Computed values

* AuAgLi2As4 (P1), on the lattice of Li2AgAuP4: DFT (PBEsol) average distance from each atom to its closest neighbor 2.444 Å, average As-site bond length (first coordination sphere) 2.460 Å
* CuPt3Ge6 (R-3m), +3% uniaxial strain along [0001], other dimensions held: DFT (r2SCAN) average distance from each atom to its closest neighbor 2.584 Å, minimum distance from Pt to its nearest neighbors 2.532 Å, d_max from Pt to its first coordination shell 2.741 Å
* AlNb2C MAX phase (P63/mmc), +2.4% shear strain between [1-100] and [11-20]: DFT (r2SCAN) average distance from each atom to its closest neighbor 2.346 Å, minimum distance from C to its nearest neighbors 2.174 Å, d_max from C to its first coordination shell 2.195 Å
* CrMo2NbN2 (P4mm), +3% biaxial strain in the (001) plane, other dimensions held: DFT (PBEsol) average distance from each atom to its closest neighbor 2.078 Å, minimum distance from N to its nearest neighbors 1.996 Å, d_max from N to its first coordination shell 2.217 Å
* Au5VAs (P4/mmm), on the lattice of VPd5As: DFT (PBEsol) average distance from each atom to its closest neighbor 2.573 Å, average Au-site bond length (first coordination sphere) 2.733 Å
* ScSi2 (scandium disilicide) (Cmcm), +1.5% shear strain between [010] and [100]: DFT (r2SCAN) average distance from each atom to its closest neighbor 2.567 Å, minimum distance from Sc to its nearest neighbors 2.726 Å, d_max from Sc to its first coordination shell 2.950 Å
* PdMn (P4/mmm), +3% biaxial strain in the (001) plane, other dimensions held: DFT (PBEsol) (remark: not the ground state) average distance from each atom to its closest neighbor 2.717 Å, minimum distance from Pd to its nearest neighbors 2.717 Å, d_max from Pd to its first coordination shell 2.997 Å
* VAg8 (I4/mmm), on the lattice of VPt8: DFT (r2SCAN) average distance from each atom to its closest neighbor 2.756 Å, average Ag-site bond length (12 nearest neighbors) 2.770 Å